surface decomposition of CH₃CH(CH₃)CH₃* to CH₃C(CH₃)CH₃* + H* on the Si termination of tetragonal-phase WSi₂(112) by harmonic transition-state theory on optB88-vdW//rev-vdW-DF2 (remark: the same calculation in rev-vdW-DF2 missed its lab check on barriers) → log10 of the forward rate constant in s⁻¹ (200 °C) -2.1, log10 of the forward rate constant in s⁻¹ (300 °C) 0.4, log10 of the forward rate constant in s⁻¹ (400 °C) 2.1, log10 of the backward rate constant in s⁻¹ (300 °C, per site at unit coverages) -6.4, log10 of the reaction probability per collision from the gas (300 °C) -10.9
reaction Ru(MeCp)2* + O* → Ru(cyclo[C(CH2)CHCHCHCH])(MeCp)* + OH* on Ru(0001) by harmonic transition-state theory on rev-vdW-DF2 (remark: this method missed its lab check on barriers) → log10 of the forward rate constant in s⁻¹ (200 °C, per site at unit coverages) -1.1, log10 of the forward rate constant in s⁻¹ (300 °C, per site at unit coverages) 1.4, log10 of the forward rate constant in s⁻¹ (400 °C, per site at unit coverages) 3.2, log10 of the backward rate constant in s⁻¹ (300 °C, per site at unit coverages) -9.6
MoO₂Br₂* → MoOBr₂* + O* on Mo(110) precovered with 7.1 CH₃/nm², in-plane cell area 1.12 nm² by harmonic transition-state theory on rev-vdW-DF2 (remark: this method missed its lab check on clean surfaces' barriers; may be too fast, as any rise to the separated fragments isn't counted) → log10 of the forward rate constant in s⁻¹ (200 °C) 3.2, log10 of the forward rate constant in s⁻¹ (300 °C) 4.9, log10 of the forward rate constant in s⁻¹ (400 °C) 6.1, log10 of the reaction probability per collision from the gas (300 °C, if the layer doesn't block it) 0.0
reaction Ni(CO)4* → Ni(CO)3* + CO* on Al/Ni-terminated NiAl(110) precovered with 3.2 CH3 per nm², in-plane cell area 0.94 nm² by harmonic transition-state theory on RPBE//rev-vdW-DF2 (remark: it may split as it lands; may be too fast, as any rise to the separated fragments isn't counted) → log10 of the forward rate constant in s⁻¹ (200 °C) 12.3, log10 of the forward rate constant in s⁻¹ (300 °C) 12.3, log10 of the forward rate constant in s⁻¹ (400 °C) 12.4
the reaction (Cp)* → cyclo[CCHCHCHCH]* + H* on W(110) by harmonic transition-state theory on RPBE//rev-vdW-DF2 → log10 of the forward rate constant in s⁻¹ (200 °C) 5.1, log10 of the forward rate constant in s⁻¹ (300 °C) 6.6, log10 of the forward rate constant in s⁻¹ (400 °C) 7.6, log10 of the backward rate constant in s⁻¹ (300 °C, per site at unit coverages) 3.4
surface reaction Al(CH₃)ClF_ads → Al(CH₃)F_ads + Cl_ads on IrAl(110), Al/Ir termination by harmonic transition-state theory on RPBE//rev-vdW-DF2 → log10 of the forward rate constant in s⁻¹ (200 °C) 8.7, log10 of the forward rate constant in s⁻¹ (300 °C) 9.4, log10 of the forward rate constant in s⁻¹ (400 °C) 10.0, log10 of the backward rate constant in s⁻¹ (300 °C, per site at unit coverages) 9.6, log10 of the reaction probability per collision from the gas (300 °C) 0.0
reaction Ti(N(CH3)2)2Cl* → Ti(N(CH3)2)Cl* + N(CH3)2* on Al-terminated Al3Ti(110) by harmonic transition-state theory on r2SCAN+rVV10//rev-vdW-DF2 (remark: the same calculation in rev-vdW-DF2 missed its lab check on barriers; may include the slab's own magnetism) → log10 of the forward rate constant in s⁻¹ (200 °C) 4.2, log10 of the forward rate constant in s⁻¹ (300 °C) 5.7, log10 of the forward rate constant in s⁻¹ (400 °C) 6.8
reaction Si2H6* → SiH3SiH2* + H* on Si-terminated ZrSi2(021) (axes c < a < b) by harmonic transition-state theory on rev-vdW-DF2 (remark: this method missed its lab check on barriers; a pose with a barely broken bond is lower) → log10 of the forward rate constant in s⁻¹ (200 °C) 12.1, log10 of the forward rate constant in s⁻¹ (300 °C) 12.2, log10 of the forward rate constant in s⁻¹ (400 °C) 12.2
the reaction NH* + O* → OH* + N* on Mo/N-terminated β-Mo2N(001) by harmonic transition-state theory on r2SCAN+rVV10//rev-vdW-DF2 (remark: the same calculation in rev-vdW-DF2 missed its lab check on barriers; the barrier may be too low, as DFT didn't follow the whole path; a much lower path may exist) → log10 of the forward rate constant in s⁻¹ (200 °C, per site at unit coverages) 0.9, log10 of the forward rate constant in s⁻¹ (300 °C, per site at unit coverages) 2.9, log10 of the forward rate constant in s⁻¹ (400 °C, per site at unit coverages) 4.4, log10 of the backward rate constant in s⁻¹ (300 °C, per site at unit coverages) 5.0
IrF* → Ir* + F* on C-precovered Ir(111) (3.9 C/nm²), in-plane cell area 1.03 nm² by harmonic transition-state theory on optB88-vdW//rev-vdW-DF2 (remark: the same calculation in rev-vdW-DF2 missed its lab check on clean surfaces' barriers; the saddle has no imaginary mode on a rigid slab; the layer rearranges into a higher form than its reference, and a lower one may exist; the search may have missed a lower arrangement of the layer) → log10 of the forward rate constant in s⁻¹ (200 °C) -5.5, log10 of the forward rate constant in s⁻¹ (300 °C) -2.5, log10 of the forward rate constant in s⁻¹ (400 °C) -0.3, log10 of the backward rate constant in s⁻¹ (300 °C, per site at unit coverages) 9.6
the reaction CNH* → NH* + C* on Ni/Si-terminated NiSi(111) by harmonic transition-state theory on r2SCAN+rVV10//rev-vdW-DF2 (remark: the same calculation in rev-vdW-DF2 missed its lab check on barriers) → log10 of the forward rate constant in s⁻¹ (200 °C) -1.8, log10 of the forward rate constant in s⁻¹ (300 °C) 0.8, log10 of the forward rate constant in s⁻¹ (400 °C) 2.6
*TiI₃ → *TiI₂ + *I on C54-TiSi₂(111) (Si-terminated) by harmonic transition-state theory on rev-vdW-DF2 (remark: this method missed its lab check on barriers) → log10 of the forward rate constant in s⁻¹ (200 °C) 9.0, log10 of the forward rate constant in s⁻¹ (300 °C) 9.5, log10 of the forward rate constant in s⁻¹ (400 °C) 9.9, log10 of the backward rate constant in s⁻¹ (300 °C, per site at unit coverages) 10.5